Simulation summary

DFT (PBEsol) predicts that N substituting for C (next to 6 Ta) in Zr2Ta2MoC5 [C2/m] (1 in 15) has a substitutional energy of -1.0 eV.
SCAN+rVV10 predicts that Co7 Ni5 Pd4 [Pmm2] has a mean density of states in a window of roughly ±0.4 eV centred on E_F of 0.953 states/eV per atom, a spin polarization ratio near the Fermi energy of -71.48 % and a maximum atom-resolved spin moment of 2.077 Bohr magnetons.
DFT (r2SCAN) predicts that tetragonal Na3SbS4 has a calculated widest band gap in the vicinity of the Fermi level of 2.428 eV and a calculated gap between the highest occupied and lowest unoccupied levels of 2.428 eV.
DFT (r2SCAN) gives YGe2NbO6 [Amm2] a V/N of 15 Å³/atom.
DFT (PBEsol) predicts that the ordered Mg0.8Zn0.2Se (100) surface [I-4m2] (6.2 Å film) has a VBM depth below vacuum of 5.8 eV.
r2SCAN+SOC predicts that the Nb6 Pd1 V1 (100) surface [I4/mmm] (4.6 Å film) (remark: doubtful) has a mean density of states in a window of roughly ±0.2 eV centred on E_F of 1.260 states/eV per atom.
PBEsol+DMFT gives Au2 Fe1 Zn1 [Fm-3m] a calculated energy gap of 0.0 eV.
DFT-LDA gives the (11-20) surface of Y2SnC [P63/mmc] (9.0 Å film) a mean density of states in a window of roughly ±0.2 eV centred on E_F of 0.480 states/eV per atom.
MS0 gives a neutral vacant Al site (site 3 of 4) in Al2 As1 In2 N3 [Pm] (32-atom cell) (remark: doubtful) a mean density of states in a window of roughly ±0.4 eV centred on E_F of 0.178 states/eV per atom.
DFT (PBEsol) gives the Cu2 Ga1 Pt1 Sc4 (10-10) surface [R-3m] (4.0 Å film) a mean density of states in a window of roughly ±0.2 eV centred on E_F of 1.108 states/eV per atom.
DFT (r2SCAN) gives the (10-10) surface of YPo [Fm-3m] (7.6 Å film) a specific surface energy of 0.6 J m⁻².
optB88-vdW predicts that the D03 Ta3W (110) surface (4.6 Å film) has a mean density of states in a window of roughly ±0.2 eV centred on E_F of 1.381 states/eV per atom.
GLLB-SC gives ordered WSSe0.5Te0.5 [Cm] (remark: doubtful) an effective mass of electrons of 0.51 m₀.
hybrid DFT (HSE06) predicts that Ir1 O6 Po1 Rb1 [P312] has a calculated widest band gap in the vicinity of the Fermi level of 0.744 eV, a calculated gap between the highest occupied and lowest unoccupied levels of 0.744 eV and a maximum atom-resolved spin moment of 1.340 Bohr magnetons.
DFT (r2SCAN) gives a Sn-for-Ge substitution in Ge1 Pt1 Zr1 [P63mc] (1 in 12) a mean density of states in a window of roughly ±0.4 eV centred on E_F of 0.242 states/eV per atom.
DFT (r2SCAN) predicts that a neutral Ge self-interstitial in Ge1 Hf3 [P1] (32-atom cell) has a largest displacement of a host atom of 0.408 angstrom.
HISS predicts that the ordered Si0.5Ge0.5 (010) surface [P21/m] (7.8 Å film, hydrogen-capped) has a VBM depth below vacuum of 5.2 eV.
r2SCAN+D3(BJ)-ATM predicts that the Bi2 Mg1 Sr2 (110) surface [Cmc21] (18.8 Å film) has a VBM depth below vacuum of 3.0 eV.
DFT-LDA gives a F-for-O substitution (site 2 of 2) in Fe1 Na1 O2 [Pc] (1 in 16) a total spin moment per cell of 1 Bohr magnetons and a maximum atom-resolved spin moment of 3.616 Bohr magnetons.
PET-OMat-S (machine-learned potential) predicts that the (10-10) surface of Mg2Eu [P63/mmc] (10.8 Å film) has a specific surface energy of 0.6 J m⁻².
SOGGA predicts that the (11-20) surface of Zr4Sb2AsP [P-3m1] (7.7 Å film) has a mean density of states in a window of roughly ±0.2 eV centred on E_F of 0.611 states/eV per atom.
HSE06+D3(BJ) predicts that a Bi-for-Se substitution (site 3 of 4) in ordered InTe0.375Se0.5S0.125 [P3m1] (1 in 12) has a calculated gap between the highest occupied and lowest unoccupied levels of 0.074 eV and a maximum atom-resolved spin moment of 0.200 Bohr magnetons.
hybrid DFT (HSE06) gives a (11-20)-oriented film of Sn1 Yb1 Zn1 (about 9 Å thick, with Si for the outermost Sn) a calculated energy gap of 0.0 eV.
HSE12 predicts that the Nb2 Ru3 Ti1 (11-20) surface [P-3m1] (6.6 Å film) has a mean density of states in a window of roughly ±0.2 eV centred on E_F of 0.493 states/eV per atom.
DFT (r2SCAN) predicts that a Nb-for-Ta substitution (14-fold site) in Al6 Mn1 Ta6 [R-3m] (1 in 24) (remark: not the ground state) has a mean density of states in a window of roughly ±0.4 eV centred on E_F of 0.534 states/eV per atom, a spin polarization ratio near the Fermi energy of -21.03 %, a total spin moment per cell of 11.91 Bohr magnetons and a maximum atom-resolved spin moment of 3.094 Bohr magnetons.
PET-MAD-S 1.6 (machine-learned potential) predicts that ordered Sr0.5Ca1.5Zn [P4mm] has a bulk modulus B of 23 GPa.
r2SCAN+rVV10 gives NiSi [Pmmn] a mean density of states in a window of roughly ±0.4 eV centred on E_F of 0.256 states/eV per atom.
AM05 gives Cd4 Mg2 Se5 Te1 [P3m1] a calculated widest band gap in the vicinity of the Fermi level of 0.332 eV and a calculated gap between the highest occupied and lowest unoccupied levels of 0.332 eV.
MS0 gives the Ge2 Mo1 (0001) surface [P6222] (6.7 Å film) a work function Φ of 4.3 eV.
DFT-LDA predicts that the (100) surface of CaGeO3 perovskite [Pnma] (10.6 Å film) has a VBM depth below vacuum of 6.6 eV.
r2SCAN+SOC gives the Ag3 Cu4 (11-20) surface [R-3m] (6.8 Å film) (remark: doubtful: the k-mesh, or the interpolation on it, may be too coarse) a work function Φ of 4.2 eV.
DFT (r2SCAN) gives a neutral vacant Mg site (14-fold site) in Ca1 Cu6 Mg6 [P6/mmm] (39-atom cell) an average outward relaxation of the first-neighbor shell around the defect of -0.072 angstrom and a largest displacement of a host atom of 2.505 angstrom.